Formula; Space group; Case; Theory; Result
Pd3In3Sn2; R3m; -; PET-OMat-S (machine-learned potential); lowest zone-center optical phonon frequency (negative if imaginary) 37.56 1/cm
Co1 P2 Pt1 W2; Pmn2₁, no. 31; ε_biax = -0.5% in the (001) plane; PBE; "maximum first-shell Co–neighbour separation r_max 2.187 angstrom; perpendicular strain ε⊥ along the (001) normal 0.460 %"